DFT results

An O atom (neighbours Ga at 2.02 Å (which has 5 O), In at 2.19 Å (5 O), In at 2.30 Å (6 O), In at 2.37 Å (6 O)) in a-InGaO (In:Ga = 3:1) (undefected host, quenched structure no. 6, broadening width 1 eV, energies corrected to reproduce the experimental peak in ZnO) was studied in LAK with a full core hole on r2SCAN geometries (remark: such values missed their lab check; a learned potential made the glass), where its O K-edge absorption onset at a cross section of 0.25 Mb equals 531.45 eV, its O K-edge absorption centroid position in the 528–548 eV window equals 538.33 eV, its oxygen K-edge absorption peak energy (1st of 4 peaks) equals 533.0 eV, its energy position of oxygen K-edge XANES peak 2 of 4 equals 536.9 eV, its E_peak (O K-edge absorption, peak 3 of 4) equals 541.8 eV and its O K-edge XAS peak position (4th of 4 peaks) equals 545.5 eV.
Gallium as a solute on the (111) face of copper (Fm3̄m) (Ga adatom in a terrace hcp hollow of the unreconstructed stepped (332) surface, 11.7 Å terraces separated by close-packed B steps with triangular microfacets, one adatom per 7.6 Å of step) was studied in PBEsol, where its height relative to the unrelaxed terrace equals 1.87 Å and its shortest Ga-Cu interatomic distance equals 2.43 Å.